Calculated properties

When a native O interstitial complexed with a H interstitial defect in m-HfO₂ (net spin 1 μB at charge -2 and 0 μB at charge -3, in a metastable form at charge -2) is calculated with DFT-r2SCAN (remark: one charge is never the lowest (negative U); the pair isn't bound at some charges; such values missed their lab check), the Franck–Condon energy E_FC in final charge state -2, from the ground-state geometry of initial charge state -3 is 1.36 eV, the Huang–Rhys factor in charge state -2, starting from the geometry of charge state -3 is 35, the effective vibrational quantum ħΩ at charge -2 along the generalized coordinate Q between charge states -2 and -3 is 34 meV, the Franck–Condon energy E_FC in final charge state -3, from the ground-state geometry of initial charge state -2 is 1.89 eV, the Huang–Rhys factor in charge state -3, starting from the geometry of charge state -2 is 45 and the effective vibrational quantum ħΩ at charge -3 along the generalized coordinate Q between charge states -2 and -3 is 39 meV.